Simulation summary

compound; symmetry; system; theory; remark; result
m-zirconium oxide; -; germanium incorporated on the zirconium sublattice, lowest formation energy configuration for each q; HSE; not checked against measurements; "relaxation volume of the defect with charge 0 -3.7 Å³; biaxial strain coefficient of the formation energy, (001) plane, tensile strain positive, charge state q = 0 186 meV/%; strain derivative of the defect formation energy under uniaxial tension along [100], charge state 0 34 meV/%"
α-quartz germanium oxide; -; lithium interstitial, at the energy minimum of the migration path; HSE; not checked against measurements; "trace of the relaxation volume tensor for q = +1, E_F at the VBM 5.5 Å³; relaxation volume ΔV_rel of the +1 charge state, Fermi energy at the conduction band edge 14.5 Å³"
diamond cubic elemental silicon; Fd-3m; pair made of a substitutional boron atom and a substitutional indium atom, lowest formation energy configuration for each q; r²SCAN; the spin is unsure; "relaxation volume of the defect with charge 0 -4.1 Å³; biaxial strain coefficient of the formation energy, (001) plane, tensile strain positive, charge state q = 0 31 meV/%; rate of change of the formation energy with uniaxial-stress tensile strain along [110], q = 0, lowest value over orientations -24 meV/%; dE_f/dε for uniaxial stress ∥ [110] (ε > 0 in tension, q = 0, max. over orientations) 53 meV/%"
IrAl; Pm-3m; N_i diffusion, highest saddle point along the three-dimensional migration path, N adjacent to 2 Al and 3 Ir; r²SCAN; "the real crystal is probably full of vacancies, unlike this ideal one; rough, from a coarse k-mesh"; Ω_rel 11.9 Å³
wurtzite aluminium nitride; P6_3mc; pair made of carbon incorporated on the nitrogen sublattice and the nitrogen vacancy, lowest formation energy configuration for each q; r²SCAN; not checked against measurements; "trace of the relaxation volume tensor for q = +1, E_F at the VBM 6.3 Å³; relaxation volume ΔV_rel of the +1 charge state, Fermi energy at the conduction band edge 13.0 Å³; formation energy shift per percent of tensile biaxial (001) strain, q = +1, at E_F = E_V -97 meV/%; minimum ∂E_form/∂ε over orientations, uniaxial tension along [100] with lateral relaxation, charge state +1, Fermi level at E_v -39 meV/%; max ∂E_form/∂ε for [100] uniaxial stress, tension positive, maximum taken over orientations, charge state q = +1, ε_F = VBM -26 meV/%"
cubic zirconium mononitride; -; fluorine incorporated on the nitrogen sublattice; GGA-PBEsol; not checked against measurements; "Ω_rel 3.7 Å³; slope of the defect formation energy versus biaxial strain in the (001) plane (tensile positive) -99 meV/%; formation energy change per unit tensile strain under [100] uniaxial stress -42 meV/%"
TiN; Fm-3m; F trapped at a vacancy of N, F next to 6 Ti and 12 N; r²SCAN; rough, from a coarse k-mesh; Ω_rel 4.9 Å³
4H-carborundum; -; copper incorporated on the silicon sublattice, lowest formation energy configuration for each q; HSE; not checked against measurements; "trace of the relaxation volume tensor for q = -1, E_F at the VBM 3.8 Å³; relaxation volume ΔV_rel of the -1 charge state, Fermi energy at the conduction band edge 3.5 Å³; formation energy shift per percent of tensile biaxial (001) strain, q = -1, at E_F = E_V 1 meV/%; dE_f/dε (uniaxial stress ∥ [100], tensile ε > 0, q = -1, E_F = E_VBM) 0 meV/%"
Pd2Al3; P-3m1; off-center Cl on the Al site, Al 1a site; r²SCAN; -; "ΔV_rel, 180-site supercell 7.8 Å³; minimum interatomic distance between the defect atom and Pd 2.55 Å; distance of the Cl defect atom from the centre of its site 0.66 Å; Bader charge of the Cl defect atom -0.61 e"
α-quartz silicon dioxide; -; pair made of carbon incorporated on the silicon sublattice and the hydrogen interstitial, lowest formation energy configuration for each q; DD-r²SCAN; not checked against measurements; "trace of the relaxation volume tensor for q = +1, E_F at the VBM -16.6 Å³; relaxation volume ΔV_rel of the +1 charge state, Fermi energy at the conduction band edge 4.1 Å³; formation energy shift per percent of tensile biaxial (001) strain, q = +1, at E_F = E_V 76 meV/%; minimum ∂E_form/∂ε over orientations, uniaxial tension along [100] with lateral relaxation, charge state +1, Fermi level at E_v 0 meV/%; max ∂E_form/∂ε for [100] uniaxial stress, tension positive, maximum taken over orientations, charge state q = +1, ε_F = VBM 84 meV/%"
indium gallium zinc oxide; P2/m; hafnium incorporated on the indium sublattice, ordered cations, ground-state configuration in each charge state; DD-r²SCAN; not checked against measurements; "trace of the relaxation volume tensor for q = +1, E_F at the VBM 0.6 Å³; relaxation volume ΔV_rel of the +1 charge state, Fermi energy at the conduction band edge 4.3 Å³; formation energy shift per percent of tensile biaxial (001) strain, q = +1, at E_F = E_V 53 meV/%; dE_f/dε (uniaxial stress ∥ [100], tensile ε > 0, q = +1, E_F = E_VBM) -1 meV/%"
zinc-blende InP; F-43m; P on In's site next to a vacancy of In, in its lowest form at each charge; DD-r²SCAN; -; "trace of the relaxation volume tensor for q = -1, E_F at the VBM -37.2 Å³; relaxation volume ΔV_rel of the -1 charge state, Fermi energy at the conduction band edge -51.2 Å³; biaxial strain coefficient of the defect formation energy ((001) plane, tensile positive), lowest value over all orientations, charge state -1, Fermi energy at the valence-band edge 111 meV/%; largest (most positive) strain derivative of the formation energy among defect orientations, (001) biaxial tension, charge state -1, Fermi level at the valence band maximum 170 meV/%; minimum ∂E_form/∂ε over orientations, uniaxial tension along [110] with lateral relaxation, charge state -1, Fermi level at E_v 36 meV/%; max ∂E_form/∂ε for [110] uniaxial stress, tension positive, maximum taken over orientations, charge state q = -1, ε_F = VBM 85 meV/%"
Ru; Fm-3m; W on Ru's site at the intrinsic stacking fault on (111); r²SCAN (VASP); -; relaxation volume at a bulk-like site far from the fault plane 2.5 Å³
hafnon (hafnium orthosilicate); -; pair made of the silicon vacancy and the hydrogen interstitial, lowest formation energy configuration for each q; HSE; not checked against measurements; "trace of the relaxation volume tensor for q = -3, E_F at the VBM 9.8 Å³; relaxation volume ΔV_rel of the -3 charge state, Fermi energy at the conduction band edge -2.1 Å³; formation energy shift per percent of tensile biaxial (001) strain, q = -3, at E_F = E_V -125 meV/%; minimum ∂E_form/∂ε over orientations, uniaxial tension along [100] with lateral relaxation, charge state -3, Fermi level at E_v -69 meV/%; max ∂E_form/∂ε for [100] uniaxial stress, tension positive, maximum taken over orientations, charge state q = -3, ε_F = VBM -49 meV/%"
Ni2Al3; P-3m1; O_i diffusion, highest saddle point for diffusion in the (001) plane, O coordinated by 2 Al and 1 Ni; r²SCAN; rough, from a coarse k-mesh; Ω_rel 8.1 Å³
hafnium dioxide; Pca2_1; fluorine incorporated on the oxygen sublattice, lowest formation energy configuration for each q; HSE; not checked against measurements; "trace of the relaxation volume tensor for q = -1, E_F at the VBM 4.5 Å³; relaxation volume ΔV_rel of the -1 charge state, Fermi energy at the conduction band edge 3.1 Å³; formation energy shift per percent of tensile biaxial (001) strain, q = -1, at E_F = E_V 8 meV/%; dE_f/dε (uniaxial stress ∥ [100], tensile ε > 0, q = -1, E_F = E_VBM) 19 meV/%"